First-principles data

DFT-r2SCAN gives Bi2 Li1 Pb1 [P4/mmm, No. 123] a volumetric mass density of 9.50 g cm⁻³, an energy above the lowest-energy combination of other phases of 78 meV/atom, a cohesive energy E_c of 2.38 eV/atom and a Fermi-level density of states of 0.43 per eV per atom. r2SCAN+rVV10 predicts that Cs1 F5 Sn2 [Imm2, No. 44] has a formation energy per atom of -2.61 eV/atom. r2SCAN+rVV10 gives Ir4Te7Se [P3m1] a cell volume per atom of 23.8 A^3/atom. a calculation of effective masses (r2SCAN on HSE06's structure, without spin-orbit coupling) gives cubic perovskite CaTiO3 a r²SCAN mean hole effective mass m_h* of 1.79 mₑ, a m*_DOS,e of 2.15 mₑ, an electron effective mass in the lightest direction of 0.66 mₑ, a maximum directional electron effective mass of 0.66 mₑ, an energy of the next band above the CBM at the same k-point, relative to the CBM of 0.00 eV and a density of states effective mass of holes m_dh of 4.93 mₑ.